Computed values

Compound	Space group	Case	Functional	Remark	Result
Ag<sub>4</sub>Al<sub>3</sub>	Immm	+2% biaxial strain in the (001) plane	PET-MAD-S 1.6 (machine-learned potential)	-	E<sub>strained</sub> − E<sub>unstrained</sub> 4.316 meV/atom; average of the two in-plane principal stresses (tension taken as positive) 2.113 GPa
Ta4NiPd5	Cmmm	-	r²SCAN	without LO-TO splitting	highest optical phonon frequency at Γ 203 cm^-1
Mg<sub>5</sub>PdAl	P4/mmm	on the lattice of Mg5PdIn	SG4	-	DOS within ~0.2 eV of E<sub>F</sub> 0.344 states/eV per atom
ZnIr2Sn2	P-3m1	-	r²SCAN+D3(BJ)-ATM	-	atomic volume 17.9 A^3/atom
ZrNbCO	P4/mmm	-	PBEsol	-	formation energy from the elements -1.51 eV/atom
NaGeAs	R3m	-	MS1	-	hole effective mass (harmonic mean over directions) 0.427 mₑ
CsRbK<sub>2</sub>Au<sub>2</sub>P<sub>2</sub>	Pm	-	HSE06	-	ρ<sub>calc</sub> 4.986 g/cm³; average nearest-neighbor distance 2.922 angstrom; unit-cell parameter a 6.254 angstrom; lattice constant b 6.440 angstrom; lattice parameter c 6.536 angstrom; conventional unit cell angle β 107.9 degrees
γ′-Ni3Al	Pm-3m	-	MEAM (force field)	-	atomic volume 11.4 A^3/atom
Mo<sub>2</sub>S<sub>2</sub>SeTe	Cm	+1% biaxial strain in the (100) plane	HSE06+D3(BJ)	-	calculated E<sub>g</sub> 0.87 eV
RaZrO3	Pm-3m	-	LDA	-	ε<sub>s</sub> 45.8
W<sub>3</sub>Rh	Pm-3m	-	AM05	without LO-TO splitting	highest optical phonon frequency at Γ 227 cm^-1
PtPdS<sub>4</sub>	P2<sub>1</sub>/c	-	r²SCAN+rVV10	-	⟨d⟩ from the S site to its 3 NNs 2.248 angstrom